- CoGa2S4 [I-4], at 300 K: DFT-r2SCAN frequency below which heat is carried in 100 nm grains (50%) 69 cm-1, frequency below which heat is carried in 100 nm grains (90%) 123 cm-1
- Sr2B2O5 [P21/c], at 600 K: DFT-r2SCAN frequency below which heat is carried in 100 nm grains (50%) 49 cm-1, frequency below which heat is carried in 100 nm grains (90%) 160 cm-1
- V₄YLa₃O₁₆ [C222], at 600 K: DFT-r2SCAN frequency below which heat is carried in 100 nm grains (50%) 65 cm-1, frequency below which heat is carried in 100 nm grains (90%) 268 cm-1
- Y₂BaSi₃O₁₀ [P2₁/m], at 600 K: DFT-r2SCAN frequency below which heat is carried in 100 nm grains (50%) 63 cm-1, frequency below which heat is carried in 100 nm grains (90%) 379 cm-1
- Gd₂OSeF₂ [P6₃/m], at 300 K: DFT-r2SCAN frequency below which heat is carried in 100 nm grains (50%) 66 cm-1, frequency below which heat is carried in 100 nm grains (90%) 143 cm-1
- scandium chloride [R-3], at 600 K: r2SCAN+rVV10 frequency below which heat is carried in 100 nm grains (50%) 51 cm-1, frequency below which heat is carried in 100 nm grains (90%) 143 cm-1
- AgLaSrS₃ [P2₁/m], at 300 K: r2SCAN+rVV10 frequency below which heat is carried in 100 nm grains (50%) 55 cm-1, frequency below which heat is carried in 100 nm grains (90%) 141 cm-1
- SnMg₂GeN₄ [Pmn2₁], at 600 K: DFT-r2SCAN frequency below which heat is carried in 100 nm grains (50%) 107 cm-1, frequency below which heat is carried in 100 nm grains (90%) 291 cm-1
- Ca₁₀P₆O₂₄Se [P-3], at 300 K: DFT-r2SCAN frequency below which heat is carried in 100 nm grains (50%) 73 cm-1, frequency below which heat is carried in 100 nm grains (90%) 246 cm-1
- defect chalcopyrite Al₂HgS₄, at 600 K: DFT-r2SCAN frequency below which heat is carried in 100 nm grains (50%) 82 cm-1, frequency below which heat is carried in 100 nm grains (90%) 163 cm-1
- rhombohedral chromium triiodide, at 300 K: r2SCAN+U+rVV10 frequency below which heat is carried in 100 nm grains (50%) 40 cm-1, frequency below which heat is carried in 100 nm grains (90%) 88 cm-1
- TiHfCa₂O₆ [P2₁/c], at 300 K: DFT-r2SCAN frequency below which heat is carried in 100 nm grains (50%) 87 cm-1, frequency below which heat is carried in 100 nm grains (90%) 287 cm-1
- 1T-Gd2CCl2 [P-3m1], at 300 K: r2SCAN+rVV10 frequency below which heat is carried in 100 nm grains (50%) 69 cm-1, frequency below which heat is carried in 100 nm grains (90%) 178 cm-1
- Sr2Ag2SbP [P-6m2], at 600 K: r2SCAN+rVV10 frequency below which heat is carried in 100 nm grains (50%) 46 cm-1, frequency below which heat is carried in 100 nm grains (90%) 137 cm-1
- BaCa2SbP [P4mm], at 300 K: r2SCAN+rVV10 frequency below which heat is carried in 100 nm grains (50%) 62 cm-1, frequency below which heat is carried in 100 nm grains (90%) 260 cm-1
- VTaCu₆S₈ [P-4m2], at 300 K: DFT-r2SCAN frequency below which heat is carried in 100 nm grains (50%) 49 cm-1, frequency below which heat is carried in 100 nm grains (90%) 76 cm-1